Computed values

HSE06 gives a nearest-neighbor Mg_Si–Cᵢ pair in 4H-SiC (on the quasi-cubic site of Si, net spin 1 μB at charge +1 and 0 μB at charge 0, in a metastable form at charge 0) (remark: it has rearranged away from the named sites; from an extrapolated curve; such barriers missed their lab check, and real ones can be far lower) a classical activation energy for hole capture at charge 0, from the CC diagram of 0.06 eV.
r2SCAN+rVV10 gives the reaction MgCl2(PEt3)* + PEt3(g) → MgCl2(PEt3)2* at a top Mg atom (originally bonded to 5 O) on (100)-oriented MgO with a clean surface (1.41 nm² cell) (remark: not checked against measurements; a state may be metastable; crowded by its periodic images) a reaction energy of the ligand's uptake of -0.66 eV.
RPBE at r2SCAN's lattice predicts that B on Ga's site next to Sc on Ga's site in wurtzite GaN in P63mc (charge +1, Cs symmetry, local vibrational mode: the 3rd highest of 8, mostly of atoms other than the defect's B) has a harmonic frequency of 826 cm-1.
r2SCAN gives a nearest-neighbor Ge_Zr–Ta_Zr pair in monoclinic ZrO₂ (in its lowest form at each charge) (remark: not checked against measurements) a lowest principal value of the force dipole tensor at defect charge q = +1, Fermi level at the top of the valence band (positive when it dilates the crystal) of -20.5 eV, an intermediate principal value of the force dipole tensor (elastic dipole, positive for dilation of the crystal) in the +1 charge state, E_F at the valence band top of -12.1 eV and a largest eigenvalue of the defect force-dipole tensor at charge +1, with the Fermi level at the valence band edge (positive when the defect expands the lattice) of -2.4 eV.
r2SCAN on HSE06 geometries gives a nearest-neighbor Vac_O–Hᵢ pair in hexagonal La₂O₃ in P-3m1 (charge -3, spin 1, on the O site with 4 La at a mean 2.39 Å, about C3v symmetry, nucleus: O with 4 La at 2.34 to 2.43 Å, 2.39 Å from the atom with the most spin, mean of 6 alike) (remark: not fully relaxed) an e²qQ/h for ¹⁷O of 0.64 MHz and an atomic spin population (Voronoi partitioning) of 0.045 electrons.
HSE06 on r2SCAN+rVV10 geometries gives monoclinic (P21/c) ZrO₂ with Se on 1.56% of the anion sites (stress-free, Zr32O63Se cell) (remark: not checked against measurements) a ΔE vs. Pca2_1 of -65.3 meV per formula unit.
HSE06-D3(BJ) on r2SCAN+rVV10 geometries predicts that a parallel bilayer of CdI2-type ZnCl2 on PtS2 in AbC CaB stacking (sites lettered from the bottom, anions in capitals, strained to a common lattice) (remark: not checked against measurements; sensitive to the layer spacing, which this method didn't relax) has an energy difference ΔE from the AbC AbC configuration of 82.84 meV per unit cell.
r2SCAN gives Si on As's site at the As core of the 30° Shockley partial in AlAs in F-43m (Burgers vector 1/6⟨112⟩, line along ⟨110⟩, glide plane (111), core structure: glide set, with its core atoms paired along the line, one defect per 16.1 Å of line) (remark: this method missed its lab check in Si; includes the potential of a charged line, which depends on the cell) a defect–dislocation interaction energy, attraction counted as positive, Fermi energy 0.69 eV above the valence band edge of 0.90 eV and a defect–dislocation interaction energy, attraction counted as positive, Fermi energy 1.05 eV above the valence band edge of 0.90 eV.
rev-vdW-DF2//r2SCAN+rVV10 predicts that the etch step *Ga + *AsH2 + HCl(g) → *Ga-Cl + AsH3(g) (HCl turning AsH2 into AsH3, with its Cl going to Ga; once the site has reacted with 2 HCl) on (110) face of In₀.₅Ga₀.₅As with no preadsorbed species (1.46 nm² cell) (remark: not checked against measurements; a better way to the gas may need less; includes a rearrangement after desorption; the alloy is an ordered stand-in) has a desorption energy E_des of the volatile product of -0.45 eV.
r2SCAN predicts that an O atom (of a hydroxyl; neighbours Zn at 1.97 Å (which has 4 O), Zn at 2.08 Å (5 O), Zn at 2.21 Å (5 O); H at 0.976 Å; 0.98 Å from the defect) at interstitial H (charge +1; as a hydroxyl; nearest metals Zn at 2.4 Å, Zn at 2.5 Å, Zn at 2.5 Å, Zn at 2.7 Å and In at 3.2 Å) in amorphous multicomponent oxide with In, Ga and Zn cations in a mole ratio of 1:1:4 (remark: such values missed their lab check; a learned potential made the glass) has a ¹⁷O quadrupole coupling constant (C_Q) of -5.67 MHz and a η (EFG) of 0.54.
r2SCAN gives oxygen-doped AlSb (F-43m) with a dopant concentration of 2.7×10²⁰ atoms/cm³ (1.56% of the antimony replaced) (periodic array of neutral dopants, at the undoped r2SCAN+rVV10 lattice, site symmetry 3m) (remark: not checked against measurements) an avg. NN bond length at the O atom of 2.313 Å, a min. NN distance of O of 1.917 Å, a longest first-neighbour distance around the oxygen atom of 3.500 Å, a magnitude of the O off-centring from the lattice site of 0.77 Å, a total moment μ_tot per dopant of 1 μ_B and an average first-shell distance around the replaced atom in the undoped lattice of 2.667 Å.
HSE06 on r2SCAN+rVV10 geometries predicts that wurtzite GaN with Sr on 4.17% of the cation sites and Si on 4.17% of the cation sites (stress-free, one quasi-random Ga44Sr2Si2N48 cell, uniform polarization reversal through the layered hexagonal structure) (remark: not checked against measurements) has a polarisation switching barrier of 491.3 meV per formula unit.